DFT results

Q: What does PBE0-D3(BJ) on r2SCAN+rVV10 geometries give for the reaction B-O + HBr → B-Br + H-O of one molecule with one B-O bond in Si28B6P4O75 model of BPSG with three B and two P for every 14 Si (for cleavage of one 1.35 Å bond chosen for its low final-state energy, with attack on B bound to 3 O and the leaving O bridging 1 B and 1 Si at 134°) (remark: barely checked against measurements; the glass is a bond-switching model; probably about 0.2 eV too low, to judge by coupled cluster on molecules; the attacked bond doesn't fully break)?
A: The transition-state energy (relative to the free gas and the empty glass) is 0.81 eV and the activation barrier (from the molecule's lowest state beside the bond) is 0.66 eV.